According to r²SCAN, orthorhombic Y2AlSi2 [Immm] has a highest phonon frequency ω_max of 388 cm-1, an average phonon frequency of 214 cm-1, a Debye temp. (from avg. phonon frequency) of 410 K, a widest phononic band gap of 8 cm-1, a vibrational energy at 0 K of 39.8 meV per atom and a specific heat c_v at 298 K of 0.434 kJ/(kg K).
At the r2SCAN+U level, LaVO3 [P21/c] shows a highest phonon frequency ω_max of 678 cm-1, an average phonon frequency of 319 cm-1, a Debye temp. (from avg. phonon frequency) of 612 K, a widest phononic band gap of 67 cm-1, a vibrational energy at 0 K of 59.3 meV per atom and a specific heat c_v at 298 K of 0.421 kJ/(kg K). As measured, LaVO3 (Pnma) has a Debye temperature of 235 K.
According to r²SCAN, orthorhombic Cu2SiS3 [Fdd2] has a highest phonon frequency ω_max of 582 cm-1, a highest LO phonon frequency at Γ of 582 cm-1, an average phonon frequency of 242 cm-1, a Debye temp. (from avg. phonon frequency) of 464 K, a widest phononic band gap of 48 cm-1 and a vibrational energy at 0 K of 45.0 meV per atom.
According to r2SCAN+rVV10, rhombohedral silver triflate [R-3] has a highest phonon frequency ω_max of 1267 cm-1, a highest LO phonon frequency at Γ of 1267 cm-1, an average phonon frequency of 472 cm-1, a Debye temp. (from avg. phonon frequency) of 906 K, a widest phononic band gap of 223 cm-1 and a vibrational energy at 0 K of 87.8 meV per atom.
At the r²SCAN level, tetragonal LaCuAl3 [I4mm] shows a highest phonon frequency ω_max of 336 cm-1, an average phonon frequency of 202 cm-1, a Debye temp. (from avg. phonon frequency) of 387 K, a widest phononic band gap of 20 cm-1, a vibrational energy at 0 K of 37.5 meV per atom and a specific heat c_v at 298 K of 0.403 kJ/(kg K).
At the r²SCAN level, hexagonal La4MgSi3O13 [P63] shows a highest phonon frequency ω_max of 1025 cm-1, an average phonon frequency of 401 cm-1, a Debye temp. (from avg. phonon frequency) of 769 K, a widest phononic band gap of 274 cm-1, a vibrational energy at 0 K of 74.5 meV per atom and a specific heat c_v at 298 K of 0.436 kJ/(kg K).
At the r²SCAN level, L12 MnZn3 [Pm-3m] shows a highest phonon frequency ω_max of 245 cm-1, an average phonon frequency of 155 cm-1, a Debye temp. (from avg. phonon frequency) of 297 K, a widest phononic band gap of 0 cm-1, a vibrational energy at 0 K of 28.8 meV per atom and a specific heat c_v at 298 K of 0.378 kJ/(kg K).
At the r²SCAN level, NaTa3O8 [Ibam] shows a highest phonon frequency ω_max of 900 cm-1, an average phonon frequency of 375 cm-1, a Debye temp. (from avg. phonon frequency) of 719 K, a widest phononic band gap of 0 cm-1, a vibrational energy at 0 K of 69.7 meV per atom and a specific heat c_v at 298 K of 0.322 kJ/(kg K).
At the r²SCAN level, hexagonal NaLa2(CO3)3F [P-6m2] shows a highest phonon frequency ω_max of 1568 cm-1, a highest LO phonon frequency at Γ of 1568 cm-1, an average phonon frequency of 514 cm-1, a Debye temp. (from avg. phonon frequency) of 985 K, a widest phononic band gap of 262 cm-1 and a vibrational energy at 0 K of 95.5 meV per atom.
At the r²SCAN level, cubic TiRuRhAl [F-43m] (remark: may be too low, without LO-TO splitting) shows a highest phonon frequency ω_max of 416 cm-1.
According to r2SCAN+rVV10, Ba2ZnSbN [P21/m] has a highest phonon frequency ω_max of 614 cm-1, a highest LO phonon frequency at Γ of 614 cm-1, an average phonon frequency of 152 cm-1, a Debye temp. (from avg. phonon frequency) of 292 K, a widest phononic band gap of 244 cm-1 and a vibrational energy at 0 K of 28.3 meV per atom.
At the r2SCAN+rVV10 level, monoclinic Ba3B2Se6 [C2/m] shows a highest phonon frequency ω_max of 764 cm-1, a highest LO phonon frequency at Γ of 761 cm-1, an average phonon frequency of 197 cm-1, a Debye temp. (from avg. phonon frequency) of 377 K, a widest phononic band gap of 260 cm-1 and a vibrational energy at 0 K of 36.6 meV per atom.
At the r2SCAN+rVV10 level, hexagonal Ba2Zn2Bi2O [P63/mmc] (remark: may be too low, without LO-TO splitting) shows a highest phonon frequency ω_max of 536 cm-1.
At the r2SCAN+rVV10 level, monoclinic BaIn2As2 [P2/m] shows a highest phonon frequency ω_max of 218 cm-1, an average phonon frequency of 122 cm-1, a Debye temp. (from avg. phonon frequency) of 233 K, a widest phononic band gap of 0 cm-1, a vibrational energy at 0 K of 22.6 meV per atom and a specific heat c_v at 298 K of 0.233 kJ/(kg K).
According to r²SCAN, tetragonal Fe3Co4Al [P4/mmm] has a highest phonon frequency ω_max of 376 cm-1, an average phonon frequency of 245 cm-1, a Debye temp. (from avg. phonon frequency) of 470 K, a widest phononic band gap of 16 cm-1, a vibrational energy at 0 K of 45.6 meV per atom and a specific heat c_v at 298 K of 0.411 kJ/(kg K).
According to r2SCAN+rVV10, orthorhombic CdZn4Te4Se [Imm2] has a highest phonon frequency ω_max of 226 cm-1, a highest LO phonon frequency at Γ of 226 cm-1, an average phonon frequency of 128 cm-1, a Debye temp. (from avg. phonon frequency) of 245 K, a widest phononic band gap of 0 cm-1 and a vibrational energy at 0 K of 23.8 meV per atom.
At the r2SCAN+rVV10 level, tetragonal CsKYb2P2 [P4mm] (remark: may be too low, without LO-TO splitting) shows a highest phonon frequency ω_max of 241 cm-1.
At the r2SCAN+rVV10 level, tetragonal BaSr2CaSb2O [I4mm] shows a highest phonon frequency ω_max of 382 cm-1, a highest LO phonon frequency at Γ of 337 cm-1, an average phonon frequency of 138 cm-1, a Debye temp. (from avg. phonon frequency) of 265 K, a widest phononic band gap of 56 cm-1 and a vibrational energy at 0 K of 25.7 meV per atom.
At the r²SCAN level, monoclinic barium superoxide [C2/c] (remark: has imaginary modes; may be too low, without LO-TO splitting) shows a highest phonon frequency ω_max of 1260 cm-1.
At the r2SCAN+U level, trigonal AgNiAlF6 [P-31c] shows a highest phonon frequency ω_max of 653 cm-1, a highest LO phonon frequency at Γ of 653 cm-1, an average phonon frequency of 302 cm-1, a Debye temp. (from avg. phonon frequency) of 580 K, a widest phononic band gap of 52 cm-1 and a vibrational energy at 0 K of 56.2 meV per atom.
According to r²SCAN, tetragonal Mn3Ni2 [P4/mmm] has a highest phonon frequency ω_max of 292 cm-1, an average phonon frequency of 197 cm-1, a Debye temp. (from avg. phonon frequency) of 378 K, a widest phononic band gap of 0 cm-1, a vibrational energy at 0 K of 36.6 meV per atom and a specific heat c_v at 298 K of 0.408 kJ/(kg K).
According to r²SCAN, tetragonal aluminum monoxycarbide [P-4m2] has a highest phonon frequency ω_max of 956 cm-1, a highest LO phonon frequency at Γ of 956 cm-1, an average phonon frequency of 475 cm-1, a Debye temp. (from avg. phonon frequency) of 911 K, a widest phononic band gap of 13 cm-1 and a vibrational energy at 0 K of 88.3 meV per atom.
At the r²SCAN level, rhombohedral MgGe(BO3)2 [R-3] shows a highest phonon frequency ω_max of 1431 cm-1, a highest LO phonon frequency at Γ of 1431 cm-1, an average phonon frequency of 578 cm-1, a Debye temp. (from avg. phonon frequency) of 1109 K, a widest phononic band gap of 273 cm-1 and a vibrational energy at 0 K of 107.5 meV per atom.
At the r²SCAN level, CaCu5-type YNi5 shows a highest phonon frequency ω_max of 346 cm-1, an average phonon frequency of 187 cm-1, a Debye temp. (from avg. phonon frequency) of 358 K, a widest phononic band gap of 0 cm-1, a vibrational energy at 0 K of 34.7 meV per atom and a specific heat c_v at 298 K of 0.363 kJ/(kg K). Measurements on it find a Debye temperature of 449.8 K (Haucke compound, polycrystal, calorimetric, low-temperature calorimetry).
At the r²SCAN level, fergusonite LuNbO4 [C2/c] shows a highest phonon frequency ω_max of 844 cm-1, a highest LO phonon frequency at Γ of 842 cm-1, an average phonon frequency of 364 cm-1, a Debye temp. (from avg. phonon frequency) of 698 K, a widest phononic band gap of 29 cm-1 and a vibrational energy at 0 K of 67.7 meV per atom.
According to r2SCAN+U, monoclinic strontium manganate(VI) [P21/c] (remark: may be too low, without LO-TO splitting) has a highest phonon frequency ω_max of 956 cm-1.
At the r²SCAN level, rhombohedral Y2MgGeO6 [R-3] shows a highest phonon frequency ω_max of 748 cm-1, an average phonon frequency of 365 cm-1, a Debye temp. (from avg. phonon frequency) of 699 K, a widest phononic band gap of 31 cm-1, a vibrational energy at 0 K of 67.8 meV per atom and a specific heat c_v at 298 K of 0.508 kJ/(kg K).
According to r²SCAN, Ti3NbC4 [Cmmm] has a highest phonon frequency ω_max of 759 cm-1, an average phonon frequency of 430 cm-1, a Debye temp. (from avg. phonon frequency) of 825 K, a widest phononic band gap of 69 cm-1, a vibrational energy at 0 K of 80.0 meV per atom and a specific heat c_v at 298 K of 0.489 kJ/(kg K).
According to r2SCAN+rVV10, cubic Sr6Si2NF [Fm-3m] (remark: has imaginary modes; may be too low, without LO-TO splitting) has a highest phonon frequency ω_max of 437 cm-1.
At the r²SCAN level, γ-SnF2 [P41212] shows a highest phonon frequency ω_max of 507 cm-1 and a highest LO phonon frequency at Γ of 507 cm-1.
At the r²SCAN level, orthorhombic TlAlSiO4 [Pnma] shows a highest phonon frequency ω_max of 1196 cm-1, a highest LO phonon frequency at Γ of 1196 cm-1, an average phonon frequency of 439 cm-1, a Debye temp. (from avg. phonon frequency) of 843 K, a widest phononic band gap of 137 cm-1 and a vibrational energy at 0 K of 81.7 meV per atom.
At the r²SCAN level, chalcopyrite BeSnP2 shows a highest phonon frequency ω_max of 590 cm-1, a highest LO phonon frequency at Γ of 590 cm-1, an average phonon frequency of 305 cm-1, a Debye temp. (from avg. phonon frequency) of 586 K, a widest phononic band gap of 122 cm-1 and a vibrational energy at 0 K of 56.8 meV per atom.